Calculated properties

* monoclinic KGaBr₃ (#12), at the lattice parameters of RbGaBr₃: r²SCAN mean high-frequency relative permittivity 2.800, long-wavelength index of refraction (isotropic average) 1.673
* cubic ZrCu₂Hg (#225): HSE06 ΔHf -0.20 eV per atom
* trigonal LiSrCuF₆ (#149): r²SCAN conduction-band effective mass 4.87 mₑ
* CdGa4As4S (R3m): HSE06 computed smallest direct gap 1.298 eV